Simulation summary

Crystal & Space group & Functional & Result \\
\hline
tetragonal Hf1 O6 Ta1 V1 & P4$_{2}$nm, #102 & DFT-r2SCAN & density ρ 8.076 g/cm3; nearest-neighbor distance averaged over all atoms 2.000 Å; unit-cell parameter a 4.732 Å; c 9.299 Å; average distance from the Hf site to its 6 nearest neighbors 2.080 Å \\
tetragonal As1 Nb2 & I4/mmm, #139 & DFT-r2SCAN & density ρ 8.373 g/cm3; nearest-neighbor distance averaged over all atoms 2.652 Å; unit-cell parameter a 3.849 Å; c 13.96 Å; avg. 1NN shell distance (Nb site) 2.734 Å \\
cubic Au1 Cu1 Mg1 Zn1 & F$\bar{4}$3m, #216 & DFT-r2SCAN & density ρ 9.692 g/cm3; nearest-neighbor distance averaged over all atoms 2.691 Å; unit-cell parameter a 6.214 Å; average distance from the Mg site to its 8 nearest neighbors 2.691 Å \\
monoclinic lutetium(III) selenide & P2$_{1}$/m, #11 & DFT-r2SCAN & density ρ 7.823 g/cm3; nearest-neighbor distance averaged over all atoms 2.748 Å; unit-cell parameter a 7.898 Å; b lattice parameter 3.947 Å; c 8.030 Å; β (conventional cell) 95.57 degrees \\
HgCd2S2Se & R3m & DFT-HSE06 & density ρ 5.873 g/cm3; nearest-neighbor distance averaged over all atoms 2.574 Å; unit-cell parameter a 4.234 Å; c 31.07 Å; average distance from the Cd site to its 4 nearest neighbors 2.579 Å \\
orthorhombic O4 Pt1 Sr2 & Imma, #74 & DFT-r2SCAN & density ρ 6.436 g/cm3; nearest-neighbor distance averaged over all atoms 2.137 Å; unit-cell parameter a 6.526 Å; b lattice parameter 6.938 Å; c 9.901 Å; avg. 1NN shell distance (Sr site) 2.434 Å \\
CrGe4 & Im-3m & DFT-r2SCAN & density ρ 6.173 g/cm3; nearest-neighbor distance averaged over all atoms 2.464 Å; unit-cell parameter a 5.691 Å; average distance from the Ge site to its 2 nearest neighbors 2.464 Å \\
V4AgCuC2 & P-6m2 & DFT-r2SCAN & density ρ 6.963 g/cm3; nearest-neighbor distance averaged over all atoms 2.186 Å; unit-cell parameter a 2.885 Å; c 13.20 Å; average distance from the Ag site to its 12 nearest neighbors 2.878 Å \\
rhombohedral Mo4 Re2 Ta1 Ti1 & R$\bar{3}$m, #166 & DFT-r2SCAN & density ρ 13.13 g/cm3; nearest-neighbor distance averaged over all atoms 2.704 Å; unit-cell parameter a 4.450 Å; c 21.79 Å; average distance from the Re site to its 8 nearest neighbors 2.725 Å \\
triclinic Al1 Mg1 Se1 Te3 Tl1 & P1, #1 & DFT-HSE06 & density ρ 5.191 g/cm3; nearest-neighbor distance averaged over all atoms 2.576 Å; unit-cell parameter a 6.084 Å; b lattice parameter 6.141 Å; c 7.467 Å; average distance from the Mg site to its 4 nearest neighbors 2.763 Å \\
monoclinic Nb2 O8 Pb1 Sr1 & C2/m, #12 & DFT-HSE06 & density ρ 4.877 g/cm3; nearest-neighbor distance averaged over all atoms 1.905 Å; unit-cell parameter a 9.159 Å; b lattice parameter 6.085 Å; c 7.437 Å; β (conventional cell) 89.48 degrees \\
monoclinic B1 In1 N4 Sc2 & Pm, #6 & DFT-HSE06 & density ρ 4.590 g/cm3; nearest-neighbor distance averaged over all atoms 1.850 Å; unit-cell parameter a 4.840 Å; b lattice parameter 3.481 Å; c 5.834 Å; β (conventional cell) 91.45 degrees \\